crystal	symmetry	theory	remark	excess enthalpy over a mechanical mixture of P63/mmc NbB₂ and P63/mmc NbC₂ [meV/atom]
NbBC	P-6m2	PET-OMAD-S (machine-learned potential)	doubtful: the cell and its end members may not have kept one structure	-285.6